DFT results

[MACE-MPA-0 (machine-learned potential)] rhombohedral TaCu5 intermetallic (space group R-3c, rhombohedral): elastic modulus C44 = 30.57 GPa, VRH Poisson's ratio = 0.378, longitudinal sound velocity vl (polycrystalline) = 4.482 km s⁻¹, vt (polycrystal) = 1.984 km s⁻¹, Debye temperature (elastic) = 282.9 K
[DFT-PBEsol] cubic Pd2AuBi intermetallic (space group Fm-3m, cubic): elastic modulus C44 = 48.75 GPa, VRH Poisson's ratio = 0.416
[MACE-MPA-0 (machine-learned potential)] tetragonal barium iron tantalate (space group P4/mmm, tetragonal): elastic modulus C44 = 84.39 GPa, VRH Poisson's ratio = 0.260, longitudinal sound velocity vl (polycrystalline) = 5.868 km s⁻¹, vt (polycrystal) = 3.344 km s⁻¹, Debye temperature (elastic) = 459.7 K
[SevenNet-0 (machine-learned potential)] tetragonal lanthanum cobalt gold silicide La2Co3AuSi4 (space group P-4m2, tetragonal): elastic modulus C44 = 45.31 GPa
[PET-OMat-S (machine-learned potential)] tetragonal lanthanum manganese cobalt germanide LaMnCoGe2 (space group I-4m2, tetragonal) (remark: not the ground state): elastic modulus C44 = 61.56 GPa, VRH Poisson's ratio = 0.273, longitudinal sound velocity vl (polycrystalline) = 4.668 km s⁻¹, vt (polycrystal) = 2.608 km s⁻¹, Debye temperature (elastic) = 329.6 K
[MACE-MPA-0 (machine-learned potential)] rhombohedral ordered AlP0.25As0.75 (space group R3m, rhombohedral): elastic modulus C44 = 32.71 GPa
[DFT-PBEsol] cubic CuGaAl intermetallic (space group F-43m, cubic): elastic modulus C44 = 57.63 GPa, VRH Poisson's ratio = 0.297, longitudinal sound velocity vl (polycrystalline) = 5.385 km s⁻¹, vt (polycrystal) = 2.893 km s⁻¹, Debye temperature (elastic) = 384.3 K
[PET-OMat-S (machine-learned potential)] FeCo2Cu (space group P4/mmm): elastic modulus C44 = 127.6 GPa, VRH Poisson's ratio = 0.308, longitudinal sound velocity vl (polycrystalline) = 5.626 km s⁻¹, vt (polycrystal) = 2.965 km s⁻¹, Debye temperature (elastic) = 439.9 K
[Stillinger-Weber (force field)] Zn6S3SeTe2 (space group P3m1): elastic modulus C44 = 26.91 GPa
[MACE-MPA-0 (machine-learned potential)] RhCo3Pt (space group R3m): elastic modulus C44 = 72.32 GPa
[PET-OMAD-S (machine-learned potential)] HfTi2N3 (space group P-3m1): elastic modulus C44 = 193.3 GPa, VRH Poisson's ratio = 0.247, longitudinal sound velocity vl (polycrystalline) = 7.262 km s⁻¹, vt (polycrystal) = 4.210 km s⁻¹, Debye temperature (elastic) = 645.1 K
[MACE-MPA-0 (machine-learned potential)] tetragonal gallium aluminum antimonide Ga2AlSb3 (space group I-4m2, tetragonal): elastic modulus C44 = 35.10 GPa, VRH Poisson's ratio = 0.283, Vickers hardness HV from an empirical formula = 3.866 GPa, longitudinal sound velocity vl (polycrystalline) = 4.141 km s⁻¹, vt (polycrystal) = 2.277 km s⁻¹, Debye temperature (elastic) = 243.7 K